Simulation summary

According to HSE12s, trigonal MgZn₂O₃(101̄0) in P3̄m1, No. 164 (5.2 Å film) (remark: doubtful: it includes the strain energy of another functional's geometry) has a surface energy of 2.41 J/m2. According to PBEsol, the (11-20) surface of BaMnPtO6 in P312 (5.1 Å film) has a largest local magnetic moment (spin contribution) of 1.208 μB. According to DD-RSH-CAM, a substitutional Ti impurity at the Al site (site 1 of 3) in monoclinic ordered Ga₀.₂₅Al₀.₇₅Sb in Cc, No. 9 (1 in 12) (remark: doubtful) has a calculated maximum bandgap in the neighbourhood of the Fermi energy of 1.358 eV and a calculated HOMO-LUMO gap of 1.358 eV. According to PBEsol, cubic HfIr₂Zn(110) in Fm3̄m, No. 225 (6.6 Å film) has a calculated band gap of 0.00 eV. At the MACE-MPA-0 (machine-learned potential) level, hexagonal WNi₂ in P6/mmm, No. 191 (remark: without LO-TO splitting) shows an ω_max(Γ) of 281 1/cm. According to r2SCAN, a neutral Sc-site vacancy (5-fold site) in trigonal Sc₁₀As₃Se₃ in P31m, No. 157 (48-atom cell, from the pure elements) has a formation energy E_f of 1.25 eV. According to HSE06, a substitutional Co impurity at the P site (site 2 of 2) in orthorhombic CdP₂ (1 in 16) (remark: doubtful: it includes the strain energy of another functional's geometry) has a substitution energy E_sub of 2.92 eV. According to HSE06, a substitutional Pb impurity at the Si site in ThSi2-type YSi₂ in I4₁/amd, No. 141 (1 in 20) has an average DOS within approximately ±0.4 eV of the Fermi level of 0.322 states/eV per atom.